Relaxed structures from a DFT study of Nb on Si's site at the Lomer edge dislocation in Si (Fd-3m)

They can include metastable forms and reference structures, such as a clean host or a free molecule. Learned potentials proposed many of the starting structures, and made any amorphous part.

The defect in the dipole's cell (NbSi559, net moment 1 μB), relaxed in r2SCAN:
560
Lattice="19.118 -19.3038 -1.9265 19.1181 19.3038 1.9234 0 0 15.3992" pbc="T T T"
Si 19.191 -17.248 -0.002
Si 21.209 -15.867 -0.002
Si 17.381 -15.841 -0.002
Si 15.89 -11.676 -0.001
Si 19.624 -11.738 -0.002
Si 23.465 -11.734 -0.002
Si 12.125 -11.551 -0.002
Si 25.447 -10.373 -0.002
Si 14.05 -10.284 -0.002
Si 17.781 -10.314 -0.002
Si 21.548 -10.345 -0.002
Si 8.277 -6.473 -0.001
Si 12.124 -6.464 -0.001
Si 15.849 -6.278 -0.001
Si 19.543 -6.181 -0.002
Si 23.404 -6.172 -0.002
Si 27.365 -6.053 -0.002
Si 31.279 -6.037 -0.002
Si 10.199 -5.237 -0.001
Si 6.495 -5.022 -0.001
Si 13.909 -5.011 -0.001
Si 17.606 -4.778 -0.002
Si 21.411 -4.799 -0.002
Si 25.311 -4.765 -0.002
Si 33.339 -4.739 -0.002
Si 29.319 -4.578 -0.002
Si 9.027 -1.232 -0.001
Si 11.417 -1.233 0
Si 22.8 -0.912 -0.002
Si 5.414 -0.766 0
Si 1.54 -0.709 0
Si 15.075 -0.714 -0.001
Si 35.902 -0.665 -0.003
Si 26.699 -0.578 -0.003
Si 31.962 -0.546 -0.003
Si 19.276 -0.333 -0.002
Si 19.303 -1.929 1.846
Si 18.846 -18.592 1.923
Si 17.572 -14.484 1.923
Si 21.389 -14.496 1.923
Si 19.525 -13.106 1.923
Si 23.39 -13.137 1.922
Si 15.819 -12.989 1.923
Si 10.194 -9.011 1.923
Si 14.058 -8.995 1.921
Si 17.785 -8.975 1.922
Si 21.551 -8.954 1.923
Si 25.451 -8.94 1.923
Si 29.315 -8.933 1.924
Si 8.26 -7.75 1.923
Si 12.127 -7.743 1.922
Si 15.903 -7.602 1.918
Si 19.631 -7.554 1.921
Si 23.473 -7.573 1.923
Si 27.382 -7.494 1.926
Si 10.208 -3.99 1.924
Si 6.595 -3.718 1.922
Si 13.836 -3.7 1.918
Si 17.474 -3.361 1.883
Si 21.238 -3.436 1.933
Si 25.22 -3.4 1.95
Si 33.467 -3.342 1.923
Si 29.327 -3.118 1.924
Si 8.52 -2.473 1.919
Si 11.901 -2.474 1.924
Si 4.992 -2.1 1.925
Si 15.439 -2.075 1.912
Si 35.571 -2.019 1.922
Si 27.08 -1.916 1.932
Si 31.572 -1.896 1.923
Si 7.934 1.896 1.924
Si 12.44 1.897 1.922
Si 3.933 2.022 1.925
Si 16.416 2.035 1.914
Si 24.064 2.034 1.897
Si 34.509 2.102 1.922
Si 27.596 2.461 1.919
Si 30.985 2.481 1.922
Si 10.187 3.108 1.923
Si 6.038 3.342 1.924
Si 14.32 3.352 1.926
Si 22.037 3.39 1.882
Si 25.655 3.688 1.905
Si 32.91 3.725 1.922
Si 29.284 3.986 1.921
Si 8.254 7.48 1.924
Si 12.125 7.484 1.925
Si 16.022 7.584 1.927
Si 19.869 7.565 1.925
Si 23.599 7.612 1.922
Si 27.372 7.741 1.922
Si 10.191 8.924 1.925
Si 14.046 8.944 1.925
Si 17.947 8.96 1.925
Si 21.717 8.982 1.922
Si 25.447 9 1.923
Si 29.306 9.009 1.922
Si 23.684 12.995 1.923
Si 16.113 13.138 1.924
Si 19.978 13.11 1.924
Si 18.114 14.499 1.924
Si 21.931 14.488 1.923
Si 23.142 -2.114 1.965
Si 20.089 2.052 1.986
Si 18.193 3.513 1.971
Si 19.194 -17.248 3.848
Si 21.211 -15.867 3.848
Si 17.385 -15.84 3.848
Si 15.89 -11.675 3.847
Si 19.623 -11.738 3.847
Si 23.464 -11.734 3.848
Si 12.124 -11.551 3.846
Si 25.447 -10.374 3.848
Si 14.049 -10.283 3.845
Si 17.78 -10.313 3.846
Si 21.548 -10.345 3.847
Si 12.124 -6.464 3.846
Si 15.856 -6.268 3.83
Si 19.533 -6.188 3.847
Si 31.277 -6.033 3.848
Si 10.197 -5.239 3.848
Si 6.496 -5.022 3.847
Si 13.909 -5.009 3.841
Si 17.614 -4.759 3.813
Si 21.403 -4.814 3.85
Si 33.339 -4.739 3.848
Si 9.009 -1.243 3.848
Si 11.391 -1.243 3.849
Si 5.411 -0.766 3.85
Si 14.987 -0.758 3.843
Si 1.539 -0.709 3.85
Si 18.858 -0.7 3.834
Si 22.728 -0.691 3.835
Si 35.901 -0.665 3.847
Si 26.667 -0.554 3.847
Si 31.958 -0.543 3.847
Si 7.546 0.544 3.849
Si 12.846 0.548 3.846
Si 3.603 0.667 3.85
Si 16.788 0.684 3.839
Si 24.523 0.747 3.85
Si 34.092 0.768 3.847
Si 28.114 1.242 3.849
Si 30.496 1.245 3.847
Si 10.187 4.57 3.849
Si 6.164 4.739 3.849
Si 21.883 4.766 3.832
Si 25.584 4.996 3.835
Si 33.009 5.027 3.847
Si 29.302 5.236 3.845
Si 8.227 6.032 3.849
Si 19.957 6.194 3.847
Si 23.646 6.268 3.827
Si 27.37 6.455 3.84
Si 31.224 6.475 3.845
Si 21.723 10.32 3.847
Si 25.454 10.289 3.846
Si 17.953 10.351 3.85
Si 16.036 11.737 3.85
Si 19.878 11.742 3.848
Si 23.613 11.68 3.847
Si 22.122 15.843 3.849
Si 18.295 15.869 3.849
Si 20.312 17.251 3.848
Si 8.275 -6.478 3.85
Si 23.404 -6.176 3.851
Si 27.37 -6.059 3.859
Si 25.317 -4.777 3.869
Si 29.318 -4.577 3.851
Si 20.666 0.725 3.872
Si 14.204 4.747 3.852
Si 18.061 4.857 3.886
Si 12.145 6.037 3.851
Si 16.073 6.201 3.866
Si 14.054 10.375 3.851
Si 12.129 11.822 3.85
Si 18.847 -18.592 5.773
Si 17.574 -14.483 5.773
Si 21.389 -14.496 5.773
Si 19.526 -13.105 5.773
Si 23.391 -13.137 5.772
Si 15.821 -12.988 5.773
Si 10.191 -9.017 5.772
Si 14.059 -8.99 5.766
Si 17.78 -8.977 5.772
Si 21.547 -8.955 5.772
Si 25.449 -8.941 5.775
Si 29.316 -8.935 5.777
Si 8.252 -7.761 5.772
Si 12.124 -7.744 5.77
Si 15.906 -7.594 5.759
Si 19.624 -7.558 5.771
Si 23.47 -7.576 5.775
Si 27.383 -7.499 5.78
Si 10.196 -3.993 5.773
Si 6.586 -3.722 5.773
Si 13.811 -3.717 5.772
Si 17.396 -3.447 5.766
Si 21.215 -3.44 5.771
Si 25.168 -3.353 5.773
Si 33.463 -3.34 5.772
Si 29.314 -3.112 5.773
Si 8.508 -2.477 5.772
Si 11.885 -2.478 5.774
Si 4.988 -2.1 5.774
Si 15.406 -2.09 5.77
Si 19.205 -2.041 5.767
Si 23.058 -2.029 5.772
Si 35.568 -2.019 5.772
Si 27.058 -1.901 5.774
Si 31.566 -1.893 5.773
Si 7.937 1.894 5.774
Si 12.448 1.894 5.773
Si 3.935 2.021 5.774
Si 16.445 2.024 5.772
Si 20.299 2.055 5.792
Si 24.099 2.088 5.772
Si 34.516 2.102 5.772
Si 27.619 2.478 5.773
Si 30.996 2.479 5.772
Si 10.191 3.108 5.774
Si 6.041 3.341 5.774
Si 14.339 3.345 5.774
Si 18.278 3.446 5.778
Si 22.111 3.448 5.78
Si 25.692 3.714 5.772
Si 32.918 3.725 5.772
Si 29.308 3.995 5.773
Si 8.254 7.48 5.775
Si 12.125 7.484 5.776
Si 16.018 7.592 5.786
Si 19.877 7.564 5.773
Si 23.594 7.598 5.757
Si 27.37 7.735 5.766
Si 10.191 8.923 5.776
Si 14.043 8.949 5.781
Si 17.95 8.958 5.774
Si 21.721 8.982 5.771
Si 25.442 8.991 5.763
Si 29.303 9.006 5.768
Si 23.686 12.994 5.772
Si 16.113 13.139 5.775
Si 19.978 13.109 5.774
Si 18.114 14.498 5.774
Si 21.931 14.486 5.773
Si 19.194 -17.248 7.698
Si 21.211 -15.867 7.697
Si 17.385 -15.84 7.698
Si 15.888 -11.674 7.698
Si 19.621 -11.737 7.698
Si 23.463 -11.735 7.697
Si 12.13 -11.543 7.7
Si 25.447 -10.376 7.697
Si 14.056 -10.271 7.699
Si 17.777 -10.313 7.698
Si 21.546 -10.346 7.697
Si 8.27 -6.48 7.696
Si 12.116 -6.47 7.697
Si 15.833 -6.298 7.698
Si 19.529 -6.192 7.698
Si 23.396 -6.17 7.697
Si 27.353 -6.042 7.697
Si 31.273 -6.031 7.698
Si 10.191 -5.242 7.697
Si 6.492 -5.024 7.699
Si 13.9 -5.019 7.698
Si 17.585 -4.802 7.698
Si 21.394 -4.807 7.698
Si 25.291 -4.748 7.697
Si 33.336 -4.738 7.697
Si 29.311 -4.573 7.698
Si 9.005 -1.245 7.698
Si 11.387 -1.245 7.699
Si 5.41 -0.766 7.699
Si 14.979 -0.762 7.698
Si 1.538 -0.709 7.699
Si 18.849 -0.708 7.698
Si 22.722 -0.677 7.698
Si 35.901 -0.665 7.697
Si 26.664 -0.549 7.698
Si 31.959 -0.542 7.697
Si 7.545 0.543 7.699
Si 12.843 0.545 7.699
Si 3.602 0.667 7.699
Si 16.785 0.673 7.698
Si 20.657 0.705 7.699
Si 24.528 0.756 7.698
Si 34.093 0.769 7.697
Si 28.118 1.244 7.697
Si 30.5 1.246 7.698
Si 10.191 4.569 7.699
Si 6.165 4.739 7.699
Si 14.213 4.742 7.699
Si 18.102 4.815 7.699
Si 21.922 4.821 7.698
Si 25.602 5.018 7.698
Si 33.012 5.027 7.697
Si 29.312 5.243 7.698
Si 8.229 6.031 7.699
Si 12.152 6.034 7.698
Si 16.099 6.176 7.699
Si 19.97 6.198 7.698
Si 23.676 6.308 7.698
Si 27.385 6.468 7.698
Si 31.233 6.482 7.699
Si 17.956 10.349 7.699
Si 21.726 10.318 7.697
Si 25.445 10.271 7.697
Si 14.048 10.384 7.699
Si 16.037 11.736 7.699
Si 19.88 11.741 7.698
Si 23.616 11.678 7.697
Si 12.125 11.828 7.7
Si 22.118 15.844 7.698
Si 18.292 15.87 7.698
Si 20.309 17.251 7.698
Si 18.846 -18.593 9.623
Si 17.571 -14.483 9.623
Si 21.388 -14.496 9.622
Si 19.524 -13.105 9.623
Si 23.39 -13.137 9.622
Si 15.819 -12.988 9.624
Si 10.195 -9.01 9.626
Si 14.062 -8.988 9.631
Si 17.781 -8.977 9.624
Si 21.548 -8.955 9.622
Si 25.45 -8.941 9.62
Si 29.317 -8.936 9.617
Si 8.261 -7.749 9.626
Si 12.128 -7.74 9.627
Si 15.908 -7.593 9.638
Si 19.625 -7.558 9.624
Si 23.47 -7.576 9.62
Si 27.384 -7.499 9.614
Si 10.194 -3.995 9.623
Si 6.586 -3.722 9.624
Si 13.811 -3.717 9.624
Si 17.396 -3.447 9.629
Si 21.215 -3.44 9.624
Si 25.169 -3.353 9.622
Si 33.463 -3.34 9.622
Si 29.314 -3.112 9.622
Si 8.508 -2.477 9.624
Si 11.884 -2.48 9.623
Si 4.988 -2.1 9.624
Si 15.405 -2.09 9.626
Si 19.205 -2.042 9.629
Si 23.058 -2.03 9.624
Si 35.568 -2.019 9.621
Si 27.058 -1.9 9.621
Si 31.567 -1.894 9.622
Si 7.937 1.894 9.624
Si 12.448 1.894 9.624
Si 3.935 2.021 9.624
Si 16.445 2.024 9.625
Si 20.299 2.055 9.606
Si 24.099 2.088 9.625
Si 34.516 2.102 9.621
Si 27.619 2.478 9.621
Si 30.996 2.479 9.623
Si 10.192 3.108 9.624
Si 6.041 3.341 9.623
Si 14.339 3.345 9.623
Si 18.278 3.446 9.62
Si 22.111 3.449 9.617
Si 25.692 3.714 9.623
Si 32.918 3.725 9.622
Si 29.308 3.994 9.623
Si 8.255 7.478 9.624
Si 12.128 7.481 9.622
Si 16.019 7.592 9.613
Si 19.878 7.564 9.623
Si 23.596 7.599 9.637
Si 27.372 7.737 9.629
Si 10.195 8.918 9.623
Si 14.044 8.948 9.617
Si 17.951 8.958 9.624
Si 21.722 8.983 9.624
Si 25.443 8.993 9.632
Si 29.305 9.009 9.626
Si 23.683 12.992 9.622
Si 16.111 13.14 9.623
Si 19.977 13.109 9.623
Si 18.113 14.499 9.623
Si 21.929 14.486 9.623
Si 19.191 -17.248 11.548
Si 21.209 -15.867 11.547
Si 17.38 -15.84 11.547
Si 15.89 -11.675 11.549
Si 19.623 -11.738 11.548
Si 23.464 -11.734 11.547
Si 12.125 -11.55 11.55
Si 25.447 -10.374 11.546
Si 17.78 -10.313 11.55
Si 21.548 -10.345 11.547
Si 19.533 -6.188 11.548
Si 23.405 -6.176 11.543
Si 27.37 -6.059 11.535
Si 31.278 -6.036 11.545
Si 21.403 -4.815 11.545
Si 25.318 -4.778 11.526
Si 33.339 -4.739 11.546
Si 29.319 -4.578 11.543
Si 9.009 -1.243 11.549
Si 11.391 -1.244 11.549
Si 5.412 -0.766 11.549
Si 1.539 -0.709 11.549
Si 35.901 -0.665 11.546
Si 26.667 -0.554 11.549
Si 31.958 -0.543 11.547
Si 7.547 0.543 11.549
Si 3.603 0.667 11.549
Si 20.666 0.724 11.525
Si 24.522 0.747 11.547
Si 34.092 0.768 11.546
Si 28.114 1.242 11.545
Si 30.497 1.244 11.548
Si 10.188 4.569 11.549
Si 6.164 4.739 11.548
Si 14.204 4.745 11.546
Si 18.062 4.857 11.512
Si 33.009 5.028 11.547
Si 29.304 5.239 11.549
Si 8.227 6.031 11.549
Si 12.147 6.035 11.547
Si 16.074 6.2 11.533
Si 19.957 6.194 11.549
Si 31.226 6.479 11.547
Si 21.723 10.32 11.549
Si 25.454 10.289 11.55
Si 14.054 10.375 11.547
Si 17.953 10.35 11.548
Si 16.036 11.737 11.548
Si 19.879 11.742 11.548
Si 23.614 11.681 11.549
Si 12.129 11.822 11.547
Si 22.119 15.843 11.548
Si 18.292 15.869 11.548
Si 20.309 17.251 11.548
Si 14.05 -10.283 11.551
Si 8.277 -6.473 11.551
Si 12.126 -6.462 11.552
Si 15.857 -6.267 11.567
Si 10.199 -5.236 11.551
Si 6.496 -5.021 11.551
Si 13.911 -5.008 11.557
Si 17.615 -4.758 11.583
Si 14.987 -0.758 11.553
Si 18.858 -0.7 11.562
Si 22.728 -0.692 11.561
Si 12.846 0.547 11.551
Si 16.788 0.683 11.557
Si 21.884 4.768 11.564
Si 25.585 4.997 11.56
Si 23.647 6.27 11.568
Si 27.371 6.456 11.555
Si 25.219 -3.401 13.445
Si 23.142 -2.114 13.431
Si 20.093 2.05 13.413
Si 18.195 3.511 13.428
Si 18.847 -18.593 13.473
Si 17.572 -14.484 13.472
Si 21.388 -14.496 13.472
Si 19.525 -13.106 13.472
Si 23.39 -13.136 13.472
Si 15.819 -12.99 13.473
Si 10.194 -9.011 13.474
Si 14.058 -8.994 13.474
Si 17.785 -8.975 13.475
Si 21.551 -8.954 13.472
Si 25.451 -8.94 13.471
Si 29.315 -8.934 13.471
Si 8.259 -7.751 13.474
Si 12.127 -7.742 13.474
Si 15.903 -7.602 13.478
Si 19.631 -7.554 13.475
Si 23.473 -7.573 13.472
Si 27.382 -7.495 13.469
Si 10.21 -3.987 13.475
Si 6.595 -3.717 13.476
Si 13.837 -3.7 13.48
Si 17.474 -3.361 13.512
Si 21.237 -3.437 13.462
Si 33.467 -3.342 13.472
Si 29.327 -3.119 13.47
Si 8.521 -2.472 13.478
Si 11.902 -2.472 13.475
Si 4.992 -2.099 13.474
Si 15.44 -2.074 13.485
Si 35.571 -2.019 13.471
Si 19.303 -1.929 13.549
Si 27.08 -1.917 13.462
Si 31.572 -1.896 13.471
Si 7.934 1.895 13.474
Si 12.44 1.896 13.476
Si 3.933 2.021 13.474
Si 16.417 2.035 13.483
Si 24.064 2.036 13.498
Si 34.509 2.103 13.471
Si 27.597 2.462 13.475
Si 30.985 2.481 13.472
Si 10.187 3.107 13.475
Si 6.038 3.341 13.473
Si 14.321 3.351 13.473
Si 22.037 3.39 13.513
Si 25.655 3.688 13.489
Si 32.91 3.726 13.472
Si 29.285 3.987 13.472
Si 8.254 7.48 13.473
Si 12.125 7.483 13.472
Si 16.022 7.583 13.471
Si 19.87 7.565 13.472
Si 23.6 7.612 13.473
Si 27.372 7.741 13.473
Si 10.191 8.923 13.471
Si 14.046 8.943 13.472
Si 17.947 8.96 13.472
Si 21.717 8.983 13.473
Si 25.447 9.001 13.472
Si 29.306 9.01 13.473
Si 23.685 12.995 13.474
Si 16.113 13.138 13.473
Si 19.978 13.11 13.473
Si 18.114 14.499 13.473
Si 21.931 14.488 13.473
Si 7.55 0.543 15.399
Si 12.886 0.555 15.399
Si 3.605 0.667 15.399
Si 16.92 0.712 15.398
Si 24.515 0.656 15.397
Si 34.093 0.767 15.396
Si 28.124 1.232 15.396
Si 30.504 1.243 15.397
Nb 21.361 1.261 15.402
Si 10.186 4.571 15.398
Si 6.163 4.74 15.398
Si 14.201 4.747 15.398
Si 18.076 4.827 15.398
Si 21.897 4.815 15.397
Si 25.592 5.012 15.397
Si 33.009 5.026 15.397
Si 29.303 5.235 15.397
Si 8.226 6.033 15.398
Si 12.145 6.039 15.398
Si 16.085 6.186 15.398
Si 19.949 6.199 15.398
Si 23.665 6.299 15.397
Si 27.379 6.463 15.397
Si 31.225 6.474 15.396
Si 17.953 10.35 15.398
Si 21.722 10.32 15.398
Si 25.451 10.287 15.398
Si 14.053 10.375 15.398
Si 16.036 11.736 15.398
Si 19.878 11.742 15.398
Si 23.613 11.68 15.398
Si 12.129 11.822 15.398
Si 22.122 15.844 15.398
Si 18.294 15.869 15.398
Si 20.312 17.251 15.398
